At the LDA level, Ag2 Rb2 Se4 Zr1 (space group C222) (pressure: 4 GPa) shows a direction-averaged hole mass mh (harmonic mean) of 0.800 m₀.